[PBEsol] YScAl2O6 (P-3m1), +2.4% biaxial strain in the (10-10) plane, other dimensions held: theoretical direct band gap = 3.836 eV
[GW (G0W0@PBEsol)] zinc blende SiC, at p = 2 GPa: theoretical direct band gap = 5.602 eV; vs experiment: SiC (cubic, F-43m) at ambient pressure: smallest direct gap = 6.0 eV (300 K)
[LDA] BiAsSe2Te (R3m): theoretical direct band gap = 0.297 eV
[TPSS] ordered Ga0.25Al0.75P (Cc): theoretical direct band gap = 1.655 eV
[PBE] Hg2PbS2Se (I-4m2): theoretical direct band gap = 0.536 eV
[LDA] CsAgF2 (P4/mmm): theoretical direct band gap = 1.611 eV
[PBEsol] In2Te3 (P61): theoretical direct band gap = 0.787 eV; vs experiment: In2Te3 (F-43m): smallest direct gap = 1.14 eV (298 K)
[PBE] Li7TaO6 (R3), +1% biaxial strain in the (0001) plane: theoretical direct band gap = 4.642 eV